First-principles data

1. YMoN3 (C2/c): PBEsol theoretical band gap 2.0 eV
2. LaRuSi2 (P21/m), (010) surface, thickness t = 10.2 Å: HISS+SOC theoretical band gap 0.0 eV